DFT results

CO on wurtzite ZnO(0001) fluorinated with 5.6 nm⁻² bridging F (associative (non-dissociative) adsorption at 0.92 nm⁻²) was studied in r2SCAN+rVV10 (remark: the slab has an unscreened polarization field), where its slab deformation energy equals 0.21 eV, its deformation energy of the adsorbate equals 0.00 eV, its interaction energy of the deformed adsorbate and surface equals -0.73 eV, its non-local dispersion part of the adsorption energy equals -0.12 eV, its ΔZPE of adsorption equals 0.06 eV and its highest adsorbate harmonic frequency equals 2234 cm⁻¹. The band of the antisymmetric Hf-O stretch of OH bonded to two Hf (one mode per cell) at the reacting site after the step O-H* + HfI4 → O-HfI3* + HI on hydroxyl-terminated monoclinic HfO2(-111) with 2.3 terminal and 2.3 bridged OH per nm² (simulation cell of 1.3 nm²) was studied in PBEsol (remark: such values missed their lab check in r2SCAN+rVV10; the product may have lower forms; less sure, as it couples to atoms that were held), where its harmonic frequency equals 461 cm⁻¹. the reactant complex of the gas-phase ligand exchange RhCl(PF3)2 + Al(C2H5)3 → Rh(C2H5)(PF3)2 + Al(C2H5)2Cl (singlet) was studied in PBE0-D3(BJ)//ωB97X-D3(BJ) (remark: not checked against measurements), where its H_rel (298 K, separated reactants as zero) equals -147.7 kJ mol⁻¹. Within LC-ωPBE-D3(BJ)/SMD//B3LYP-D4 with no outer waters, the aqueous equilibrium [Ge(C2H3O2)(OH)5]²⁻ + C2H4O2 ⇌ [Ge(C2H3O2)2(OH)4]²⁻ + H2O (ligand, in any protonation state: acetate) (remark: not checked against measurements, and ωB97M-V/SMD's mean absolute error on binding constants is 9.3 log units) is found to have a log10 equilibrium constant (25 °C) of 3.9. A Si dangling bond (backed by two N and one O) with As in place of the Si (charge -2; at the interface; nearest its centre are As at 0.0 Å, N at 1.8 Å and O at 1.9 Å) in a stack of SiO2 with an underlying Si3N4 layer was studied in PBEsol on HSE06 geometries (remark: atoms' shifts narrowly missed their lab check; one small model of the interface), where its defect-induced N 1s BE shift in the initial-state approximation (one atom, 1.8 Å from the defect center) equals -1.22 eV, its defect-induced O 1s BE shift in the initial-state approximation (one atom, 1.9 Å from the defect center) equals -1.85 eV, its defect-induced Si 2p BE shift in the initial-state approximation (one atom, 2.5 Å from the defect center) equals -1.33 eV, its defect-induced O 1s BE shift in the initial-state approximation (one atom, 2.8 Å from the defect center) equals -1.91 eV, its defect-induced O 1s BE shift in the initial-state approximation (one atom, 3.0 Å from the defect center) equals -1.43 eV and its defect-induced Si 2p BE shift in the initial-state approximation (one atom, 3.0 Å from the defect center) equals -1.30 eV. the reaction Si2H6* → SiH3SiH2* + H* on Si-terminated NbSi2(10-12) precovered with 7.8 CH3 per nm² (1.53 nm² cell) was studied in optB88-vdW//rev-vdW-DF2 (remark: not checked against measurements; the surface itself rearranges; an adsorbed state may be short-lived; it may split as it lands; the layer rearranges into a higher form than its reference, and a lower one may exist; may include a further rebuilding of the surface), where its reaction energy with each species adsorbed separately equals -0.44 eV. a Si dangling bond with back-bonds to two Si and one Ge near the interface between SiO2 and Si0.75Ge0.25(110) pseudomorphic to Si (0.8 Å into the Si0.75Ge0.25 from interface 2, total charge 0, reaction: Si• + H2O → Si-OH + H) was studied in r2SCAN + harmonic transition-state theory (remark: one path at one site in one model; the bonds that change differ from those named; the released atom ends up bonded, not free; only H's modes are counted; no tunnelling; not checked against measurements), where its reverse H/D kinetic isotope effect at 125 °C equals 2.0 and its reverse H/D kinetic isotope effect at 400 °C equals 1.6. Within r2SCAN molecular dynamics, one impact of a neutral 25 eV Ar atom on free sheet of graphene (incident along the normal, on a line that passes 0.76 Å from C at the top and 0.86 Å from C at the top, slab at 0 K) (remark: not checked against measurements; one trajectory, not a mean) is found to have a KE of reflected Ar of 1.28 eV, a scattered Ar energy normalized to its incident energy of 5.1 %, a final polar angle of the scattered Ar atom relative to the surface normal of 11 degrees and a total scattering angle of reflected Ar with respect to the incident beam direction of 169 degrees.